Ca$_{2}$SCl$_{2}$ (No. 166) (scheme: MBD-FI, parts: layers) was studied in HSE06 without dispersion (on r²SCAN+rVV10's structures), where its exfoliation energy in HSE06 without a dispersion term equals -1.8 meV/Å².
BeTe$_{2}$O$_{3}$F$_{4}$ (No. 31) (scheme: MBD-FI, parts: layers) was studied in HSE06 without dispersion (on r²SCAN+D3's structures), where its exfoliation energy in HSE06 without a dispersion term equals 42.6 meV/Å².